Simulation summary

| crystal | symmetry | case | method | remark | result |
|---|---|---|---|---|---|
| amorphous InGaZnO4 (a-InGaZnO4) | - | O atom (bonded to 1 In, 2 Ga and 1 Zn; 3.96 Å from the defect) at interstitial H (charge -1; as H on metal; nearest metals Ga at 1.6 Å, Ga at 2.1 Å, Zn at 3.3 Å, In at 3.3 Å and Ga at 3.3 Å) | r2SCAN | such values missed their lab check; a learned potential made the glass; usually not the lowest form at this charge | oxygen-17 quadrupolar coupling C_Q -3.48 MHz; EFG tensor asymmetry 0.81 |
| the gas-phase addition MoO2Br2 + H2O → MoO(OH)2Br2 | - | - | ωB97M-V//ωB97X-D3(BJ) | not checked against measurements | heat of reaction ΔH at 298 K 2.1 kJ/mol; ΔG of reaction at 100 °C and 1 bar 57.8 kJ/mol; ΔG of reaction at 200 °C and 1 bar 72.6 kJ/mol; ΔG of reaction at 300 °C and 1 bar 87.1 kJ/mol; ΔG of reaction at 400 °C and 1 bar 101.4 kJ/mol |
| amorphous indium gallium zinc oxide with an atomic ratio of In:Ga:Zn = 4:1:1 | - | O atom (bonded to 2 In and 2 Zn; 2.97 Å from the defect) at an O vacancy (charge +2; the missing O was bonded to 3 In and 1 Ga; nearest metals Ga at 2.1 Å, In at 2.5 Å, In at 2.5 Å, In at 2.6 Å and Zn at 2.8 Å) | r2SCAN | not checked against measurements; a learned potential made the glass; without the cell's charged background, about 0.2 eV higher per unit of positive charge; with the core hole its sign may differ | O 1s binding energy shift in the initial-state approximation, relative to the O mean in the pristine film 0.29 eV; change in the atom's initial-state O 1s binding energy on introducing the defect 0.32 eV |
| alpha-quartz SiO2 | - | vanadium interstitial migration, path: the lowest for long-range travel along one line, charge +2 | HSE06 | not checked against measurements | migration barrier Em 0.48 eV; activation volume for migration (positive when the barrier increases with pressure) 2.9 Å³ |
| B-Ta2O5 | C2/c | interstitial W atom (W_i) | G0W0 from r²SCAN + r²SCAN relaxation energies | a lower state may be missing; spin-orbit coupling matters here, and is left out; less sure for a partly filled d or f shell; an unsure finite-size correction; the host's gap is unsure; not converged with the cell's size; not checked against measurements | (6+/5+) defect level above the top of the valence band 2.54 eV; (5+/4+) defect level above the top of the valence band 2.82 eV; (4+/2+) defect level above the top of the valence band 3.12 eV |
| (102)[010] symmetric tilt grain boundary in θ-CuAl2 | - | - | PBEsol + Landauer transport | the same calculation in r2SCAN missed its lab check on pure metals' clean boundaries; may include another fault beside the boundary | area-specific resistance 0.738 fΩ m²; mean electron reflection probability 44.2 %; areal Landauer conductance 0.5984 ×10¹⁵ S/m² |
| Mo(PF2)2(PF3)3/Mo(110) adsorption system | - | - | rev-vdW-DF2 | a bond is so stretched that an adsorbate may be little more than its pieces; some starts fell apart, so it may be short-lived | d_min(Mo_ads-Mo_surf) 2.66 angstrom; shortest adsorbate-to-substrate F–Mo bond distance 2.25 angstrom; shortest adsorbate-to-substrate P–Mo bond distance 2.32 angstrom; longest fluorine-phosphorus bond length in the adsorbate 1.74 angstrom; longest molybdenum-phosphorus bond length in the adsorbate 2.45 angstrom |
| gas-phase reaction Hf(NEtMe)4 → HfH(NEtMe)3 + MeN=CHMe | - | - | PBE0-D3(BJ) | not checked against measurements; the saddle lies below the separated products | enthalpy of activation at 298 K (one step) 168.2 kJ/mol; one-step entropy change on activation at 298 K and 1 bar -12 J/(mol K) |
| ion-pair production in the gas phase (e + PtOCl → PtO⁺ + Cl⁻ + e) | - | - | r²SCAN-D4//ωB97X-D3(BJ) | not checked against measurements; a ground state's spin is unsure | 0 K thermochemical limit for the reaction 10.02 eV |
| adsorbed TMA on the clean TaC (100) facet | - | non-dissociative adsorption, θ = 0.78 nm⁻² | vdW-DF2 | - | shortest Al(adsorbate)-C(surface) bond length 2.10 angstrom |
| asymmetric 52.2° grain boundary (3 -4 0)/(2 -11 10) (Σ75) in fcc Cu | - | - | RPBE | not checked against measurements; may depend on the cell's size | grain-boundary energy γGB 0.76 J/m2 |
| cubic CeO2 | Fm-3m | fluorite structure, uniaxial tension along [111], all other stress components relaxed | r2SCAN | - | minimum phonon frequency over q-points commensurate with a small supercell at a tensile strain of 12.5% (excluding acoustic modes at Γ, imaginary given as negative) -0.49 THz |
| dissociation of adsorbed Ta(CH2)(CH3) into adsorbed Ta(CH3) and CH2 on the Si-terminated TaSi2(10-12) surface | - | - | optB88-vdW//rev-vdW-DF2 | the same calculation in rev-vdW-DF2 missed its lab check | transition-state energy relative to the adsorbed reactant 0.94 eV |
| α-Al2O3 (0001) (hydroxylated, bridging OH: 15.3 nm⁻²) | - | F atom (bonded to Mo; accepting an H bond from O; one of 5 alike) of intact adsorbed MoF6, areal coverage of 0.73 per square nanometer | r²SCAN ΔSCF on r²SCAN+rVV10 geometries | not checked against measurements; a bond of the surface opens; less sure, as electrons probably drifted into a level that the hole pulls down | ΔEB(F 1s) relative to Mo-bonded F in MoF6 gas -4.31 eV; F 1s core-level shift minus its initial-state part, relative to F bonded to Mo in gas-phase MoF6 -1.24 eV |
| gas-phase dissociative ionization e⁻ + OEt → MeCHO⁺ + H + 2 e⁻ | - | parent molecule: ethoxyl radical | ωB97M-V//ωB97X-D3(BJ) | not checked against measurements; a structure keeps a stray imaginary mode | 0 K thermochemical limit for the reaction 10.79 eV |
| TiCl4 adsorbed at the bare (-111) face of monoclinic ZrO2 | - | non-dissociative adsorption, θ = 0.75 nm⁻² | r²SCAN+rVV10 | - | Bader net charge on the adsorbed molecule or its fragments -0.32 e; vacuum level shift upon adsorption 0.50 eV |